{"formula": "splitting of chemisorbed SiH3Cl into adsorbed SiH2Cl and a hydrogen adatom on Si-terminated NiSi2(111)", "xc": "optB88-vdW//rev-vdW-DF2", "remark": "not checked against measurements", "reaction energy with each species adsorbed separately [eV]": -0.73}